formula	space group	theory	remark	formation energy referenced to the P3121 phases of CdTe and CdSe [meV/atom]
Cd3TeSe2	C2, no. 5	HSE03	doubtful: it includes the strain energy of another functional's geometry	12.38